formula & case & functional & result \\
\hline
second intermediate in the aqueous cleavage of the Si-N bond of Si(NH2)3-NHCH3 (a cluster model of SiCN) by water (helped by H3PO4) & 3 further explicit waters, etchant at 1 mol/L, associative path; at this point: adduct & ωB97M-V/SMD//B3LYP-D4 & bond order (Wiberg) of the Si–N linkage to the departing fragment 0.43; net atomic charge of the silicon centre from intrinsic atomic orbitals 1.74 e; q$_{IAO}$(leaving N) -0.61 e; Wiberg bond order of the new Si–O bond 0.72 \\
the fifth transition state in the aqueous cleavage of the Si-N bond of Si(NH2)F2-NHSiH3 (a cluster model of silicon nitride) by water (helped by H3PO4) & 3 further explicit waters, etchant at 1 mol/L, associative path; at this point: Si-O breaks & ωB97M-V/SMD//B3LYP-D4 & bond order (Wiberg) of the Si–N linkage to the departing fragment 0.50; net atomic charge of the silicon centre from intrinsic atomic orbitals 1.92 e; q$_{IAO}$(leaving N) -0.93 e \\
the second intermediate in the aqueous cleavage of the Si-N bond of Si(NH2)(OH)2-NH2 (a cluster model of silicon nitride) by OH⁻ & 3 further explicit waters, etchant at 1 mol/L, associative path; at this point: adduct & ωB97M-V/SMD//B3LYP-D4 & bond order (Wiberg) of the Si–N linkage to the departing fragment 0.80; net atomic charge of the silicon centre from intrinsic atomic orbitals 1.80 e; q$_{IAO}$(leaving N) -1.05 e \\
the transition state in the aqueous cleavage of the Si-N bond of Si(CH3)2(NH2)-NHSiH3 (a cluster model of SiCN) by water & 3 further explicit waters, in pure water, direct path with no adduct; at this point: Si-O forms, Si-N breaks and H transfer & ωB97M-V/SMD//B3LYP-D4 & bond order (Wiberg) of the Si–N linkage to the departing fragment 0.52; net atomic charge of the silicon centre from intrinsic atomic orbitals 1.57 e; q$_{IAO}$(leaving N) -0.94 e; Wiberg index for the partially formed Si-O bond 0.13 \\
transition state 2 of the aqueous Si(NH$_{2}$)$_{3}$-NH$_{2}$ + H$_{3}$PO$_{4}$ reaction (Si-N cleavage, silicon nitride cluster model) & 3 further explicit waters, etchant at 1 mol/L, associative path; at this point: 2 H transfers & ωB97M-V/SMD//B3LYP-D4 & bond order (Wiberg) of the Si–N linkage to the departing fragment 0.47; net atomic charge of the silicon centre from intrinsic atomic orbitals 1.75 e; q$_{IAO}$(leaving N) -0.77 e \\
third intermediate in the aqueous cleavage of the Si-N bond of Si(NH2)2F-NHSiH3 (a cluster model of silicon nitride) by acid hydrolysis with H3O⁺ & 1 further explicit water, etchant at 1 mol/L, associative path; at this point: adduct & ωB97M-V/SMD//B3LYP-D4 & bond order (Wiberg) of the Si–N linkage to the departing fragment 0.43; net atomic charge of the silicon centre from intrinsic atomic orbitals 1.83 e; q$_{IAO}$(leaving N) -0.93 e \\
solute SiF$_{3}$-N(SiH$_{3}$)$_{2}$ in liquid H2O & starting structure, before any attack on the bond at the dash & ωB97M-V/SMD//B3LYP-D4 & bond order (Wiberg) of the Si–N linkage to the departing fragment 0.83; net atomic charge of the silicon centre from intrinsic atomic orbitals 2.08 e; q$_{IAO}$(leaving N) -1.36 e; highest occupied molecular orbital (HOMO) energy -10.519 eV; LUMO energy (may be a diffuse state) 0.730 eV \\
third intermediate in the aqueous cleavage of the Si-N bond of Si(SiH3)(NH2)2-NHSiH3 (a cluster model of silicon-rich nitride) by water (helped by H3PO4) & 3 further explicit waters, etchant at 1 mol/L, associative path; at this point: adduct & ωB97M-V/SMD//B3LYP-D4 & bond order (Wiberg) of the Si–N linkage to the departing fragment 0.45; net atomic charge of the silicon centre from intrinsic atomic orbitals 1.35 e; q$_{IAO}$(leaving N) -0.95 e; Wiberg bond order of the new Si–O bond 0.80 \\